Calculated properties

CoPtCu (Imm2, No. 44) by HSE → average volume per atom 13.5 Å³/atom
LaZn (Pm-3m, No. 221), in the unit cell of LuZn by GGA-PBEsol → density of states within about 0.2 eV of the Fermi energy 0.839 states/eV per atom, average Fermi velocity 5.714 10⁵ m/s